{"compound": "As2HfZr", "space_group": "P-6m2, hexagonal", "method": "GGA-PBE", "density of states within about 0.4 eV of the Fermi level [states/eV per atom]": 0.336}
{"compound": "4H-ZnSe", "space_group": "P63mc", "system": "(10-10) surface, 10.3 Å film", "method": "GGA-PBEsol", "ionization energy [eV]": 5.56, "experimental value": "ZnSe (F-43m): ionisation energy 6.7 eV (approximate)"}
{"compound": "2H-MoS2", "space_group": "P63/mmc", "system": "Fe substituting for Mo, 1 in 8", "method": "PBE+D3(BJ)", "substitution energy [eV]": 2.83}
{"compound": "Al3Co2Cu2In3", "space_group": "Pm, monoclinic", "method": "GGA-PBE", "density of states within about 0.4 eV of the Fermi level [states/eV per atom]": 0.382}
{"compound": "Lu2MgS4", "space_group": "Fd-3m", "method": "GGA-PBE", "remark": "doubtful: it includes the strain energy of another functional's geometry", "formation energy [eV/atom]": -1.90}
{"compound": "(11-20)-oriented AgCoCu2 surface", "space_group": "P-6m2, hexagonal", "system": "7.8 Å film", "method": "vdW-DF-C09", "net magnetic moment [μB/atom]": 0.41}
{"compound": "CdMg4Se5", "space_group": "R3m, rhombohedral", "method": "GGA-PBE", "elastic constant C13 [GPa]": 29.76, "elastic constant C33 [GPa]": 75.89, "elastic constant C44 [GPa]": 13.89, "Poisson's ratio (Hill average)": 0.342, "longitudinal speed of sound in a polycrystal [km/s]": 4.269, "transverse speed of sound in a polycrystal [km/s]": 2.092}
{"compound": "ZnAg3", "space_group": "P63/mmc", "system": "neutral Zn vacancy, 24-atom cell, Zn-rich", "method": "LDA", "remark": "doubtful", "formation energy [eV]": 1.01}
{"compound": "NbWS4", "space_group": "Cm", "method": "rev-vdW-DF2", "mean spacing of the layers [Å]": 6.012}
{"compound": "CuZn", "space_group": "R-3m, rhombohedral", "method": "GGA-PBEsol", "density of states within about 0.4 eV of the Fermi level [states/eV per atom]": 0.273}
{"compound": "GeNi2Si", "system": "slab cut parallel to the (001) plane, about 12 Å thick (on the ordered crystal's own axes), with Sn for the outermost Ge", "method": "WC", "computed band gap [eV]": 0.00}
{"compound": "(100)-oriented As2Ga5Sb3 surface", "space_group": "Imm2, orthorhombic", "system": "8.4 Å film", "method": "WC", "remark": "doubtful: it includes the strain energy of another functional's geometry", "surface energy [J/m2]": 0.60}
{"compound": "(11-20)-oriented BrNTi2 surface", "space_group": "P-6m2, hexagonal", "system": "9.3 Å film", "method": "GGA-PBE", "work function [eV]": 3.76}
{"compound": "CN2Ti3", "space_group": "Immm, orthorhombic", "method": "GGA-PBEsol", "formation energy [eV/atom]": -1.66}
{"compound": "(111)-oriented L12 Ni3Pt surface", "space_group": "Pm-3m, cubic", "system": "8.3 Å film", "method": "LDA", "remark": "doubtful: it includes the strain energy of another functional's geometry", "surface energy [J/m2]": 2.55}
{"compound": "InCu3O2", "space_group": "R-3m", "system": "Ni substituting for Cu, 1 in 12", "method": "GGA-PBEsol", "lattice constant a [Å]": 5.658, "lattice constant c [Å]": 9.751, "mean distance from the doped site to its 2 nearest neighbours [Å]": 1.822, "change in volume per atom [%]": -2.388}
{"compound": "ILiO4", "space_group": "I41/a, tetragonal", "method": "PBE+D3(BJ)", "mean electron effective mass [m_e]": 0.47}
{"compound": "SeSnTe", "system": "substitutional I on the Se site in a sheet, 14.3% I", "method": "GGA-PBEsol", "remark": "doubtful", "work function [eV]": 5.28}
{"compound": "SrPbRuFeO6", "space_group": "F-43m", "method": "MACE-MPA-0 (machine-learned potential)", "volume [Å³/atom]": 12.7}
{"compound": "InSe", "system": "isolated sheet", "method": "GGA-PBEsol", "mean distance to the nearest neighbour [Å]": 2.643, "height between the outermost atoms [Å]": 5.870, "lattice constant a [Å]": 3.976, "lattice constant b [Å]": 24.05, "mean distance from In to its 4 nearest neighbours [Å]": 2.674}
{"compound": "graphite (C)", "space_group": "P63/mmc", "system": "sheet, 2 layers", "method": "rev-vdW-DF2", "remark": "doubtful", "cleavage energy [J/m2]": 0.39}
{"compound": "PtSSe", "space_group": "P3m1, trigonal", "system": "substitutional Sb on the S site (site 2 of 3), 8.33% Sb", "method": "LDA", "density of states within about 0.4 eV of the Fermi level [states/eV per atom]": 0.254}
{"compound": "CoIrSi2Y", "space_group": "I-4m2, tetragonal", "method": "GGA-PBEsol", "density of states within about 0.2 eV of the Fermi level [states/eV per atom]": 0.441}
{"compound": "Cd3S4Zn", "space_group": "P-42m, tetragonal", "system": "under -0.5% of biaxial strain in the (001) plane", "method": "GGA-PBE", "computed widest gap near the Fermi level [eV]": 1.317, "computed gap between filled and empty levels [eV]": 1.317}